Calculations on SrPdF6 (R-3) with r2SCAN meta-GGA yield a formation energy of -2.58 eV per atom.
With r²SCAN+rVV10, we obtain for SnLi<sub>2</sub>Br<sub>4</sub> (C2/m) a formation energy of -1.30 eV per atom.
With r2SCAN meta-GGA, we obtain for CH<sub>3</sub>NH<sub>3</sub>PoI<sub>3</sub> (Pm) a formation energy of -0.29 eV per atom.
Calculations on AmCe<sub>4</sub>O<sub>10</sub> (I4/mmm) with r2SCAN meta-GGA yield a formation energy of -3.58 eV per atom.